Computed values

Compound & Symmetry & Method & Remark & Transverse elastic wave velocity in the polycrystal [km/s] & θD^el [K] \\
\hline
Au₂PdPt₃Zn₂ & #107 & PET-OMat-S (machine-learned potential) & - & 1.610 & 216.7 \\
AlGa₃La₂Y₂ & #115 & PET-OMAD-S (machine-learned potential) & - & 1.950 & 226.2 \\
Ag₃AlCo₂Cu₂ & #99 & EAM (force field) & doubtful: it relaxed to a cell whose proportions differ from the given one's by over 8% & 2.202 & 302.6 \\
ordered Ta₀.₇₅Nb₀.₂₅Sn₂ & #89 & PET-OMat-S (machine-learned potential) & - & 2.056 & 240.7 \\
Ga₂O₂ScY₅ & #38 & DFT (r2SCAN) & - & 3.147 & 380.2 \\
CCr₃Ga & #63 & DFT (PBEsol) & - & 3.809 & 569.9 \\
K₂PbSSe & #11 & DFT (PBEsol) & - & 1.351 & 136.8 \\
Y4BiTe3 & Cmmm & DFT (PBEsol) & - & 2.066 & 224.7 \\
AsBrClPSr₄ & #10 & DFT (PBEsol) & - & 2.251 & 238.0 \\
Br₃PbTl & #63 & DFT (PBEsol) & - & 0.993 & 103.4 \\
Cd₃S₂SeTe₃Zn₃ & #6 & PET-OMAD-S (machine-learned potential) & - & 1.891 & 211.2 \\
Ru4Co & R-3m & DFT (PBEsol) & - & 3.904 & 550.8 \\
Ge₄La₄PbSn & #83 & PET-MAD-S 1.6 (machine-learned potential) & - & 1.985 & 220.2 \\
ordered Hf₀.₂₅Zr₀.₇₅Si₂ & #8 & PET-OMAD-S (machine-learned potential) & - & 4.013 & 521.6 \\
InNi₂Sn₃ & #224 & SevenNet-l3i5 (machine-learned potential) & - & 1.603 & 196.8 \\
Lu2ScCuO6 & P-1 & MACE-MPA-0+D3(BJ) (machine-learned potential) & - & 3.115 & 456.3 \\
BiLa₄Sb₃Y₄ & #107 & SevenNet-l3i5 (machine-learned potential) & - & 1.545 & 164.6 \\
CsRbOsO4 & I-4 & DFT (PBEsol) & - & 0.882 & 99.95 \\
AuSrZn & #62 & DFT (PBEsol) & - & 1.526 & 179.8 \\
Pb₄SSe₄Sr & #71 & PET-OMat-S (machine-learned potential) & - & 1.841 & 197.1 \\
P₃SSc₄ & #65 & hybrid DFT (HSE06) & - & 4.677 & 583.6 \\
MgCoNi2N & P4/mmm & DFT (r2SCAN) & - & 3.659 & 549.4 \\
Ag₂CuNi₄ & #63 & EAM (force field) & - & 1.980 & 280.5 \\
SnNi2Se2S & C2/m & SevenNet-l3i5 (machine-learned potential) & - & 1.595 & 198.1 \\
CsNbSe₃TeTl₂ & #8 & PET-OMat-S (machine-learned potential) & - & 0.970 & 95.15 \\
Cu₂Ni₃Ru & #156 & DFT (PBEsol) & - & 3.025 & 448.9 \\
BaCa₂Cu₂N₂Sr & #38 & PET-OMat-S (machine-learned potential) & - & 2.459 & 286.4 \\
Lu₂NbO₈Ta & #5 & SevenNet-l3i5 (machine-learned potential) & - & 2.744 & 398.6 \\
AgCaInMgSe₄ & #82 & PET-MAD-S 1.6 (machine-learned potential) & - & 1.497 & 163.7 \\
Fe₄Ni₇Pd & #65 & EAM (force field) & - & 2.430 & 359.5 \\
NO₄Sc₆ & #5 & DFT (r2SCAN) & - & 4.805 & 690.3 \\
Al2Si2S5O & Cm & DFT (PBEsol) & - & 4.180 & 533.7 \\